Computed values

## NaGaS2 (space group I4/mcm, no. 140)
r²SCAN+rVV10 results
density: 3.31 g/cm3
atomisation energy per atom: 3.68 eV atom⁻¹